{"compound": "CdAlSbTe", "space_group": "R3m", "method": "r²SCAN's harmonic phonons", "band gap shift due to zero-point motion in a fixed cell, with phonons from r2SCAN [meV]": -42, "ΔEg(300 K) at fixed lattice parameters with r2SCAN phonons [meV]": -127}